First-principles data

formula, space group, case, functional, remark, result
In4AuIrSr2, Amm2, "V_In^{×} (12-fold site), 32-atom host supercell, chemical potentials taken from the elemental phases", vdW-DF-cx, doubtful: it includes the strain energy of another functional's geometry, ΔE_f 1.9 eV
Ga4BAs3Sb2, R3m, "(11-20) surface plane, d_slab = 8.0 Å", r2SCAN meta-GGA, -, ionization potential 4.9 eV
Y3Sb2Te, P-3m1, -, HSE06 hybrid DFT, -, electronic DOS in a window of about ±0.2 eV centered on the Fermi energy 0.268 states/eV per atom
Ga8P3As4Sb, Pm, "V_Ga^{×} (site 3 of 8), supercell size: 32 atoms", HSE06 hybrid DFT, -, calculated widest band gap in the vicinity of the Fermi level 0.859 eV; calculated energy gap between occupied and unoccupied states 0.000 eV
AuLa3S6, P-1, -, GGA-PBEsol, -, enthalpy of formation -1.6 eV/atom
Mg2Ga2S5, P-3m1, "sheet, 1 layer", DFT-LDA, -, m_e* 0.19 m_e
InCu2Ag2, R-3m, "(10-11) surface plane, d_slab = 5.0 Å", DFT-LDA, -, WF 4.3 eV
BaCoTe2O8, C2/m, -, r²SCAN+rVV10, -, maximum spin magnetic moment on a single atom 2.608 Bohr magnetons
Al2GaAs3, P3m1, -, r²SCAN+D3(BJ), -, calculated widest band gap in the vicinity of the Fermi level 1.630 eV; calculated energy gap between occupied and unoccupied states 1.630 eV
Hf3ZrSSe7, P3m1, -, M11, -, calculated widest band gap in the vicinity of the Fermi level 5.926 eV; calculated energy gap between occupied and unoccupied states 5.926 eV
InLaMgSr, F-43m, "La_Mg^{×}, supercell size: 32 atoms", r2SCAN meta-GGA, -, electronic DOS in a window of about ±0.4 eV centered on the Fermi energy 0.678 states/eV per atom
Sc3In2GaN6, P-3m1, "O substituting for N (next to 3 Ga and 3 In), 1 in 18", HSE06 hybrid DFT, -, calculated widest band gap in the vicinity of the Fermi level 1.599 eV; calculated energy gap between occupied and unoccupied states 0.000 eV
Hg2U, P6/mmm, "(11-20) surface plane, d_slab = 12.7 Å", DFT-LDA, doubtful: it includes the strain energy of another functional's geometry, surface formation energy 1.2 J/m2
AuMoV2, P4/nmm, "(101) surface plane, d_slab = 9.0 Å", GGA-PBEsol, -, surface formation energy 2.7 J/m2
B2 AlPd, Pm-3m, "Pt_Al, Pt doping level: 6.25%", r2SCAN meta-GGA, -, lattice parameter a 3.056 Å; mean dopant–neighbour distance over the 8 closest atoms 2.804 Å; volume change per atom 0.423 %
NbRu3Co2Al4, P4mm, "neutral Ru vacancy (next to 8 Al, 2 Co and 4 Ru), 40-atom cell, from the pure elements", rMS-RPBEl, doubtful: it includes the strain energy of another functional's geometry, ΔE_f 1.8 eV